First-principles data

HMnOCl (Cmc21), neutral O vacancy, 32-atom cell by PBEsol → net spin moment of the cell 0.000 μB, largest spin moment on one atom 4.236 μB
cubic Fr2SiCl6 (Fm-3m), neutral chlorine vacancy (V_{Cl}), 36 atoms/cell by r2SCAN → net spin moment of the cell 1 μB, largest spin moment on one atom 0.293 μB
orthorhombic CaZrO3 (Pnma), Gd substituting for Ca, 1 in 8 by HISS (remark: doubtful) → net spin moment of the cell 6.25 μB, largest spin moment on one atom 6.909 μB
Mn2CoAl (F-43m), Zn substituting for Mn (next to 4 Co and 4 Mn), 1 in 16 by r²SCAN+rVV10 → net spin moment of the cell 59 μB, largest spin moment on one atom 3.592 μB
cubic Sc5CuS8 (F-43m), neutral scandium vacancy (V_{Sc}) (6-fold site), 28 atoms/cell by BEEF-vdW (remark: doubtful: the moment doesn't fit the electron count, so bands are partly filled on this k-mesh) → net spin moment of the cell 0.638 μB, largest spin moment on one atom 0.118 μB
Bi2Se3O10 (C2/c), Ni substituting for Se (3-fold site), 1 in 6 by r2SCAN → net spin moment of the cell 4 μB, largest spin moment on one atom 1.920 μB
RbZn2BO3Br2 (R32), neutral Zn-on-Br antisite, 36-atom cell by PBEsol → net spin moment of the cell 1 μB, largest spin moment on one atom 0.144 μB
orthorhombic Li7AuN2 (Cmmm), neutral lithium vacancy (V_{Li}) (12-fold site), 40 atoms/cell by MGGAC → net spin moment of the cell 0.996 μB, largest spin moment on one atom 0.380 μB